DFT results

crystal & symmetry & method & volume [Å³ per atom] \\
\hline
Cs8Fe8SnSi15O48 & P1 & r²SCAN+U & 16.8 \\